* aminated monoclinic HfO2(001), with 3.8 bridging NH2 and 3.8 bridging OH per nm², then modified (added HCl: 1.9 per nm²), recoil ejection of Cl from the surface, outward normal impulse on the chlorine atom, bound to the surface via 2 hafnium neighbors and recessed 0.96 Å from the highest atom, recoil energy 6.975 eV, one trajectory in a 1.06 nm² cell at 0 K: r2SCAN molecular dynamics kinetic energy of the chlorine atom's motion normal to the surface at 8.68 fs into the trajectory 6.56 eV, kinetic energy of the chlorine atom's motion normal to the surface at 17.68 fs into the trajectory 5.95 eV, kinetic energy of the chlorine atom's motion normal to the surface at 26.68 fs into the trajectory 5.45 eV, kinetic energy of the chlorine atom's motion normal to the surface at 35.68 fs into the trajectory 5.03 eV, kinetic energy of the chlorine atom's motion normal to the surface at 46.18 fs into the trajectory 4.59 eV, kinetic energy of the chlorine atom's motion normal to the surface at 55.18 fs into the trajectory 4.25 eV
* initially bare Mo(110), then modified (added Cl: 10.7 per nm²), recoil ejection of Cl from the surface, kick along the outward normal to the Cl atom, which has 1 Cl-Mo bond to the surface and is outermost, 0.84 nm² cell at 0 K, one trajectory after a recoil of 3.488 eV: r2SCAN molecular dynamics kinetic energy of the chlorine atom's motion normal to the surface at 13.78 fs into the trajectory 2.81 eV, kinetic energy of the chlorine atom's motion normal to the surface at 25.92 fs into the trajectory 2.14 eV, kinetic energy of the chlorine atom's motion normal to the surface at 43 fs into the trajectory 1.49 eV, kinetic energy of the chlorine atom's motion normal to the surface at 63.5 fs into the trajectory 1.04 eV, kinetic energy of the chlorine atom's motion normal to the surface at 83.49 fs into the trajectory 0.80 eV, kinetic energy of the chlorine atom's motion normal to the surface at 110.01 fs into the trajectory 0.67 eV